compound & system & method & remark & result \\
\hline
underdense amorphous InGaZnO$_{4}$ of density 5.24 g/cm³ & Zn atom (bonded to 3 O and 1 H; to 4 O without the defect; 1.71 Å from the defect) at an O vacancy holding two H (charge 0; as two H on metals; the missing O was bonded to 2 Ga and 1 Zn; nearest metals Zn at 1.7 Å, Ga at 2.0 Å, Ga at 2.7 Å, Zn at 2.8 Å and Zn at 3.5 Å) & LAK on r2SCAN geometries & such values missed their lab check; a learned potential made the glass; includes a lasting rearrangement of the glass; the sign means little, as η is near 1 & ⁶⁷Zn quadrupolar coupling constant C_Q -13.4 MHz \\
Si(100)-(2×1) passivated with one H per dimer atom (two per dimer) & etch step (*Ge)(*Si)(*SiH)SiF + HF(g) + H2O(g) → (*Ge)(*Si)SiF2 + *SiH2 + H2O(g) (HF breaking the Si-Si dimer bond, with H2O as the proton's relay; Ge in place of one of the site's Si neighbours), 1.18 nm² surface cell & ωB97M-V//r2SCAN+rVV10 & r2SCAN+rVV10 missed its lab check on barriers & ΔE‡ relative to the adsorbed state 1.11 eV; energy of the TS referenced to the separated reactants 0.35 eV; reverse barrier height referenced to the adsorbed products 2.22 eV \\
EuGe2-type calcium disilicide & r2SCAN lattice parameters and atomic positions & HSE06 & - & Fermi velocity averaged over the Fermi surface 7.59 ×10⁵ m/s \\
dissociation of adsorbed CH$_{2}$NH into adsorbed CH$_{2}$N and H on Pt(111) & - & r2SCAN+rVV10//rev-vdW-DF2 & the same calculation in rev-vdW-DF2 missed its lab check & forward barrier E$_{a}$,fwd, referenced to the adsorbed reactant 1.33 eV; transition-state level on the energy profile, with the gas-phase reactant as zero -0.58 eV \\
W adatom on monolayer 1H-MoS$_{2}$ (free-standing, one S vacancy in the upper face) under 4% biaxial tension & deposited from above, final relaxed position & r2SCAN+rVV10 & this method missed its lab check & atom height above the monolayer mid-plane 1.03 Å \\
gas-phase dissociative ionization e⁻ + C4F10 → n-C4F9 + F⁺ + 2 e⁻ & parent molecule: decafluorobutane & ωB97M-V//ωB97X-D3(BJ) & - & thermodynamic threshold energy at 0 K 22.74 eV \\
amorphous HfO$_{2}$ surface bearing 6.7 OH groups per nm² & reaction Hf(NMe2)4 → HfC8H24N4(H)* (in which the surface's O-H bond parts, with what it took from the surface in brackets; Hf(NMe2)4 = tetrakis(dimethylamido)hafnium) at a full inhibitor layer of bis(dimethylamino)dimethylsilane (bound by SiMe2(NMe2)2 + H* → SiC4H12N* + C2H7N; 1.7 per nm²), 1.19 nm² supercell & r2SCAN+rVV10 & one patch of a glass that a learned potential made & d(N–H) of the reacting pair at the TS 1.24 Å; d(O–H) of the reacting pair at the TS 1.27 Å \\
layer of adsorbed (CH$_{3}$)$_{3}$CN on N-terminated ε-TaN(10$\bar{1}$1) & surface cell area 1.12 nm² & RPBE//rev-vdW-DF2 & not checked against measurements; a forced packing, past saturation & adlayer energy of formation normalized per adsorbate, 4.5 adsorbates per nm², reference gases CH$_{4}$, NH$_{3}$ and H$_{2}$ 4.53 eV \\
amorphous ternary oxide containing indium and zinc in a mole ratio of 1 to 1 & In atom (bonded to 5 O; 3.18 Å from the defect) at an O vacancy holding two H (charge +2; as one H on metal and a hydroxyl; the missing O was bonded to 2 In and 1 Zn; nearest metals Zn at 1.9 Å, In at 2.0 Å, In at 2.3 Å, In at 3.2 Å and In at 3.4 Å) & HSE06 on r2SCAN geometries & such values missed their lab check, which had only other elements; a learned potential made the glass & C_Q(¹¹⁵In) 265 MHz \\
atomic Si adsorbed on Si-terminated NbSi2(10-12) & - & r2SCAN+rVV10//rev-vdW-DF2 & the same calculation in rev-vdW-DF2 missed its lab check & formation energy with SiH$_{4}$(g) and H$_{2}$(g) as reference states -0.24 eV \\
sigma-5 (310)[001] symmetric tilt grain boundary in fcc Ag with Ga impurity & Γ = 1/1.07 atoms/nm² & r²SCAN & not checked against measurements & segregation energy to the free surface, referenced to a substitutional solute in bulk Ag, without solute migration to another surface site after cleavage (negative favours segregation) -0.24 eV \\
amorphous InGaZnO_x (In/Ga/Zn molar ratio 1/1/4) & O atom (of a hydroxyl; neighbours Ga at 1.99 Å (which has 5 O), Zn at 2.01 Å (4 O), Zn at 2.18 Å (5 O); H at 0.979 Å; 0.98 Å from the defect) at interstitial H (charge +1; as a hydroxyl; nearest metals Zn at 2.4 Å, Ga at 2.5 Å, Zn at 2.7 Å, Zn at 2.7 Å and Zn at 2.7 Å) & r2SCAN ΔSCF & a learned potential made the glass; includes a lasting rearrangement of the glass; without the cell's charged background, about 0.2 eV higher per unit of positive charge & oxygen 1s core-level binding energy minus its mean value in the film without defects 1.49 eV \\